According to r²SCAN+U, trigonal Rb3PuV2O8 (space group No. 164) has a n(Rb 4p) per atom summed over filled states of 5.9, a Rb 4p-band center vs. VBM (occupied states) of -11.07 eV, a n(Pu 6d) per atom summed over filled states of 1.2, a Pu 6d-band center vs. VBM (occupied states) of -4.76 eV, a n(Pu 5f) per atom summed over filled states of 5.2 and a Pu 5f-band center vs. VBM (occupied states) of -0.48 eV.
At the r²SCAN level, tetragonal Y2Ni4AgGe3 (space group No. 115) shows a real part of the dielectric function at 633 nm of -4.6 and an optical dielectric constant (imaginary part, 633 nm) of 17.